When a neutral Sn-on-Si antisite (site 4 of 4) in SnSi4Ge5 in Cm (30-atom cell) is calculated with HSE06@PBE, the theoretical largest energy gap near the Fermi level is 1.177 eV and the theoretical E_LUMO − E_HOMO is 1.177 eV.

We ran r2SCAN+D3(BJ) on a two-dimensional structure of Nb2S5 in No. 59 (2-layer-thick film) and found that its ionization potential is 6.89 eV.

We ran DFT-PBE on CaH2 (calcium hydride) in No. 136 and found that its theoretical energy gap is 2.76 eV.

We ran DFT-PBE on the ordered Hf0.5Zr0.5O2(010) surface in No. 11 (7.2-Å-thick slab) and found that its theoretical energy gap is 3.58 eV.

When the point defect Lu_Ba in ordered Ba0.5Sr0.5PtAs in No. 164 (substitution level 1/4) is calculated with DFT-PBEsol, the average DOS within approximately ±0.4 eV of the Fermi level is 0.469 states/eV per atom.

When YGa2AlN4 in No. 10 is calculated with DFT-PBE, the volume is 10.9 A^3/atom.

We ran DFT-r2SCAN on Mg3Zn3S2Se3Te in No. 6 and found that its average bond length from Zn to its 4 closest atoms is 2.468 angstrom and its average bond length from Mg to its 4 closest atoms is 2.555 angstrom.

When ordered Hf1.5Ti0.5NbN3 in No. 12 is calculated with DFT-PBE, the average DOS within approximately ±0.4 eV of the Fermi level is 0.369 states/eV per atom.